Simulation summary

- MnGa12 (space group Im-3): PBEsol density ρ 7.146 g cm⁻³, mean distance to the closest neighbouring atom 2.679 Å, lattice constant a 7.455 Å, mean bond length between the Ga site and its 11 nearest neighbours 2.782 Å